First-principles data

| Crystal | System | Functional | Displacement of Pb from the lattice site [Å] |
|---|---|---|---|
| wurtzite aluminum nitride | lead incorporated on the aluminum sublattice (Pb_Al), charge state -1 | r²SCAN | 0.15 |
| 3C-silicon carbide | lead incorporated on the silicon sublattice (Pb_Si), zero net charge | r²SCAN | 0.00 |